First-principles data

tetragonal CdKPt₄Si₂ (space group No. 121) | DFT (r2SCAN) | formation energy from the elements: -0.4 eV/atom
orthorhombic GaKO₂ (space group No. 61) | DFT (r2SCAN) | formation energy from the elements: -2.0 eV/atom